LAK with a full core hole on r2SCAN geometries run on amorphous InGaZnO4 (a-InGaZnO4), O atom (neighbours Ga at 1.84 Å (which has 5 O), Ga at 1.85 Å (4 O), Zn at 1.91 Å (4 O)), non-defective cell, melt-quench realization 7, spectrum broadened by 1 eV, photon energies calibrated using the experimental ZnO peak (remark: not checked against measurements; a learned potential made the glass) finished: peak absorption cross section at the oxygen K edge (1st peak out of 2) = 1.38 Mb, σ_abs at O K-edge peak 2 of 2 = 1.15 Mb
r2SCAN+rVV10 run on Gd-doped wurtzite AlN with Gd on 8.33% of cation sites, film orientation (0001), biaxial strain -1%, one Al44Gd4N48 SQS, switching path: uniform, via layered hexagonal (remark: this method missed its lab check; real films switch at far lower fields) finished: homogeneous-switching coercive field from the path's steepest slope, forward = 40.4 MV/cm, intrinsic coercive field from the maximum slope of the switching path, backward = 40.3 MV/cm
r2SCAN+rVV10 run on Mg and Si co-doped wurtzite GaN (16.7% and 16.7% of cation sites, respectively), fully relaxed, single Ga32Mg8Si8N48 SQS finished: effective coordination number of gallium = 3.9, average length of bonds to Ga = 1.938 Å, effective coordination number of magnesium = 3.9, average length of bonds to Mg = 2.033 Å, effective coordination number of silicon = 3.9, average length of bonds to Si = 1.773 Å
r2SCAN+rVV10 run on single Al adatom on freestanding single-layer h-BN with an N-centred tetravacancy (central N and its three neighbours removed) (remark: not checked against measurements; the atom falls into the opening, which then holds it; leaving the opening costs more) finished: activation energy for penetration of the sheet from the site where it lands = 0.00 eV